Simulation summary

1. tetragonal zinc fluoride: r²SCAN clamped-ion permittivity ε∞ computed with the r2SCAN functional 2.42
2. Cs2Sn2O3 (space group R-3m), (0001) surface: r²SCAN surface formation energy 0.21 J/m^2